Crystal & Symmetry & Theory & Remark & Formation energy [eV per atom] \\
\hline
cubic MnRhPdGa & F-43m & OFR2 & - & -0.50 \\
orthorhombic LiMgLa2Rh2Si4 & C222 & hybrid DFT (HSE06) & doubtful: it includes the strain energy of another functional's geometry & -0.82 \\
hexagonal RhCo3 & P-6m2 & MACE-MPA-0 (machine-learned potential) & - & 0.05 \\
trigonal AsS2 & P-3m1 & r2SCAN+D3(BJ) & - & -0.04 \\
MgBiSeS & R3m & mBEEF & - & -0.58 \\
cubic TaRuPt4 & F-43m & SevenNet-0 (machine-learned potential) & - & -0.02 \\
rhombohedral NiAgRh5 & R3m & DFT (r2SCAN) & - & 0.09 \\
hexagonal Nb4AgAlC2 & P-6m2 & DFT (r2SCAN) & - & -0.46 \\
ReFeGe & P63/mmc & rSCAN & doubtful: it includes the strain energy of another functional's geometry & 0.31 \\
tetragonal InYTe2 & P4/mmm & OFR2 & doubtful: it includes the strain energy of another functional's geometry & -0.87 \\
monoclinic RbCrS2 & C2/c & DFT-PBEsol & - & -0.91 \\
Sn4Ge7C5 & Pm & vdW-DF-C09 & doubtful: it includes the strain energy of another functional's geometry & 0.56 \\
monoclinic InGa3AlSb5 & Cm & DFT-PBEsol & doubtful: it relaxed to a cell whose proportions differ from the given one's by over 8% & -0.09 \\
tetragonal Ti2MoPt & P4/mmm & RPA@r2SCAN & - & -0.59 \\
monoclinic BaHo2Ni2O7 & C2/m & PBE+U & - & -2.60 \\
monoclinic Ru5Co2Ni5 & C2/m & DFT (r2SCAN) & doubtful & 0.15 \\
tetragonal BeCaTe2 & I-42d & DFT-PBEsol & doubtful: it relaxed to a cell whose proportions differ from the given one's by over 8% & -0.82 \\
Ag2SrSnSe4 & I-42m & BLYP & doubtful: it includes the strain energy of another functional's geometry & -0.67 \\
orthorhombic Y2NiPdSi & Imm2 & DFT (r2SCAN) & - & -0.80 \\
orthorhombic Hg5Se3Te2 & Imm2 & SevenNet-l3i5 (machine-learned potential) & - & -0.19 \\
rhombohedral FeCo3Au3 & R3m & DFT (r2SCAN) & doubtful: it includes the strain energy of another functional's geometry & 0.25 \\
CaSnCl6 & R-3 & DFT-PBEsol & - & -1.50 \\
monoclinic ZnPtBi2O8 & P2/m & DFT-PBEsol & - & -0.91 \\
cubic Ta3WC4 & Pm-3m & optB88-vdW & - & -0.52 \\